CuSc2AsS2 in R3m by r²SCAN → density 4.27 g/cm³, energy above competing phases 61 meV/atom, cohesive energy 4.97 eV/atom
LiCa2SbO in P4/mmm by r2SCAN+rVV10 → density 3.81 g/cm³, energy above competing phases 54 meV/atom, cohesive energy 4.26 eV/atom
lutetium copper zinc arsenide LuCuZnAs$_2$ in P2/m, (001) facet by r²SCAN → surface energy 0.54 J/m²
Be$_2$Mn$_2$Al$_3$Rh$_5$Se$_{16}$ in P2 by r²SCAN → formation energy -0.76 eV per atom
Li$_2$CdSiTe$_4$ in I$\bar{4}$, (100) facet by r²SCAN → surface energy 0.32 J/m²
cobalt telluride Co$_3$Te$_8$ in R$\bar{3}$ by r2SCAN+rVV10 → largest atomic moment 0.52 μB, magnetisation 0.04 T, size of the spin polarisation at Fermi level 84 %, lead of parallel spins over the best other order 5 meV per magnetic atom
thallium chromium vanadium sulfide TlCr$_3$V$_2$S$_8$ in Cm by r²SCAN → density 4.60 g/cm³, energy above competing phases -1 meV/atom, cohesive energy 4.32 eV/atom
cadmium selenide CdSe in F$\bar{4}$3m, temperature: 300 by Boltzmann equation in PET-MAD, on a structure that the potential relaxed and DFT didn't → mean lattice thermal conductivity at 300 K by the Boltzmann equation in a learned potential 9.61 W/(m K), lattice thermal conductivity in its best direction at 300 K by the Boltzmann equation in a learned potential 9.61 W/(m K), lattice thermal conductivity in its worst direction at 300 K by the Boltzmann equation in a learned potential 9.61 W/(m K), ratio of the best direction's lattice thermal conductivity to the worst's at 300 K by the Boltzmann equation in a learned potential 1.00, mean lattice thermal conductivity with one isotope of each element at 300 K by the Boltzmann equation in a learned potential 9.90 W/(m K), mean width of the phonons, as a share of their frequency, at 300 K by the Boltzmann equation in a learned potential 3.14 % [lab value: CdSe (wurtzite, P63mc): thermal conductivity = 6.2 W/(m K) (single crystal)]